Simulation summary

Task: estimate the r²SCAN result for Hf6 Pd1 Sn2 (space group P-62m).
Answer: shear modulus 62.3 GPa, Young's modulus 161 GPa, Poisson ratio 0.29, density 12.3 g/cm³, hydrostatic bulk modulus 129 GPa and universal anisotropy index 0.72

Q: What does r2SCAN+rVV10 give for Cd1 I3 Tl1 (space group Pnma)?
A: The elastic constant (C44) is 11.9 GPa, the elastic constant (C55) is 9.2 GPa and the elastic constant (C66) is 15.4 GPa.

Q: What does r2SCAN+rVV10 give for Pa1 Rb2 S6 U1 (space group Fm-3m)?
A: The sizes of spin moments (with spin-orbit coupling, U) is 1.07 μB.

Task: estimate the r²SCAN result for Co5NiPt4 (space group Pmmm).
Answer: electrons per atom (filled shells, Co 3d) 7.6, band centre from the Fermi level (filled shells, Co 3d) -2.74 eV, electrons per atom (filled shells, Ni 3d) 8.8, band centre from the Fermi level (filled shells, Ni 3d) -2.24 eV, electrons per atom (filled shells, Pt 5d) 9.0 and band centre from the Fermi level (filled shells, Pt 5d) -3.86 eV

Q: What does r2SCAN+U give for Mn1 Na1 O4 Rb2 (space group P21/m)?
A: The field gradient Vzz (Na) is 0.63 ×10²¹ V/m², the field gradient's asymmetry (Na) is 0.22, the quadrupole coupling size (Na) is 1.59 MHz, the highest NQR line (Na) is 0.801 MHz, the field gradient Vzz (Mn) is 0.39 ×10²¹ V/m² and the field gradient's asymmetry (Mn) is 0.93.

Q: What does r²SCAN give for Ni2 Pt3 (space group P-1)?
A: The mean Bader charge (Ni) is 0.42 e and the mean Bader charge (Pt) is -0.28 e.

Task: estimate the r²SCAN result for AgNpO2(SeO3) (space group P-1).
Answer: bulk modulus 61 GPa

Q: What does r²SCAN give for Ag1 O6 Si1 Te1 (space group C2/c)?
A: The electron density of states mass is 8.8 m_e, the effective density of conduction states at 300 K is 6.5e+20 per cm³, the distance to the next conduction band of its spin is 0.00 eV, the hole mass is 2.2 m_e, the hole density of states mass is 3.3 m_e and the effective density of valence states at 300 K is 1.5e+20 per cm³.

Task: estimate the r²SCAN result for Fe2 N1 (space group P-1).
Answer: plasma frequency 2.13 eV, rms Fermi velocity 1.94 ×10⁵ m/s, resistivity times mean free path 22.3 ×10⁻¹⁶ Ω m², lowest plasma frequency 2.00 eV, highest plasma frequency 2.20 eV and resistivity times mean free path along best axis 20.9 ×10⁻¹⁶ Ω m²

Q: What does r²SCAN give for CaRhIn (space group P-62m)?
A: The mean Bader basin volume (Ca) is 13.7 Å³, the mean Bader basin volume (Rh) is 27.7 Å³ and the mean Bader basin volume (In) is 23.3 Å³.

Task: estimate the r²SCAN result for Ca3 Hf1 Rh4 (space group P4/mmm).
Answer: colour CIELAB (L*) 78, colour CIELAB (a*) 1, colour CIELAB (b*) 14 and colour CIELAB (C*) 14

Task: estimate the r2SCAN+rVV10 result for Mo1 Se1 Te5 V2 (space group Cm).
Answer: theoretical least direct gap 0.12 eV and theoretical band gap with spin-orbit coupling 0.05 eV